First-principles data

Cu1 Gd2 Rb1 Se4 [Cmcm]
functional: r²SCAN+rVV10
effective mass of electrons: 0.73 m_0

La2ZnCoO6 [R-3]
functional: HSE06 hybrid DFT
largest absolute integrated magnetization in any Co atomic sphere: 1.04 Bohr magnetons